Calculated properties

With r2SCAN meta-GGA, we obtain for MgZrIrCu (space group F-43m) an interband contribution to ε2 at 3 eV of 19 and an interband contribution to ε2 at 5 eV of 14.
Calculations on TiNbZn2 (space group P4/mmm) with r2SCAN meta-GGA yield an interband contribution to ε2 at 0.5 eV of 68, an interband contribution to ε2 at 0.75 eV of 41, an interband contribution to ε2 at 1 eV of 30, an interband contribution to ε2 at 1.25 eV of 23, an interband contribution to ε2 at 1.5 eV of 19 and an interband contribution to ε2 at 2 eV of 18.
Calculations on Sc6NiP2 (space group P-62m) with r2SCAN meta-GGA yield an interband contribution to ε2 at 3 eV of 10 and an interband contribution to ε2 at 5 eV of 8.5.
Calculations on CuTe (space group P-3m1) with r²SCAN+rVV10 yield an interband contribution to ε2 at 3 eV of 1.6 and an interband contribution to ε2 at 5 eV of 8.8.